First-principles data

crystal	symmetry	experiment	method	remark	result
barium gold tin sulfide BaAu2SnS4	C2221, orthorhombic	-	r²SCAN and r²SCAN+rVV10	-	clamped-ion dielectric permittivity ε(∞) 6.86; lattice contribution to the static dielectric constant 4.76; index of refraction 2.62; optical anisotropy Δn 0.404; reflectivity below the band gap 0.200; α_el 31.9 Å³ per formula unit
Li4Ca(BO3)2	Pnnm, orthorhombic	-	r2SCAN	-	clamped-ion dielectric permittivity ε(∞) 2.61; lattice contribution to the static dielectric constant 6.49; index of refraction 1.62; optical anisotropy Δn 0.092; reflectivity below the band gap 0.055; α_el 10.7 Å³ per formula unit
Sr6YFe(BO3)6	R-3	-	r²SCAN+U and HSE06	-	clamped-ion dielectric permittivity ε(∞) 3.07; lattice contribution to the static dielectric constant 7.79; index of refraction 1.75; optical anisotropy Δn 0.032; reflectivity below the band gap 0.075; α_el 38.5 Å³ per formula unit
Ba3GeO5	R3m, rhombohedral	Ba3GeO5 (tetragonal): refractive index 1.9 (at 589 nm, least principal value)	r2SCAN	has imaginary modes	clamped-ion dielectric permittivity ε(∞) 3.40; index of refraction 1.84; optical anisotropy Δn 0.006; reflectivity below the band gap 0.088; α_el 18.4 Å³ per formula unit; highest longitudinal-optic (LO) polar mode frequency 748 cm-1
K2LiAlH6	R-3m	-	HSE06	-	clamped-ion dielectric permittivity ε(∞) 3.15; index of refraction 1.78; optical anisotropy Δn 0.015; reflectivity below the band gap 0.078; α_el 12.1 Å³ per formula unit
potassium sodium manganese fluoride K2NaMnF6	I4/mmm, tetragonal	-	HSE06	-	clamped-ion dielectric permittivity ε(∞) 2.06; index of refraction 1.44; optical anisotropy Δn 0.033; reflectivity below the band gap 0.032; α_el 8.87 Å³ per formula unit
bismuth ruthenium oxide Bi12RuO20	I23, cubic	-	HSE06	-	clamped-ion dielectric permittivity ε(∞) 5.76; index of refraction 2.40; optical anisotropy Δn 0.000; reflectivity below the band gap 0.169; α_el 78.5 Å³ per formula unit
Rb2Pd(NO2)2Cl2	Cmce, orthorhombic	-	r2SCAN	has imaginary modes	clamped-ion dielectric permittivity ε(∞) 3.25; index of refraction 1.80; optical anisotropy Δn 0.120; reflectivity below the band gap 0.082; α_el 23.0 Å³ per formula unit; highest longitudinal-optic (LO) polar mode frequency 1433 cm-1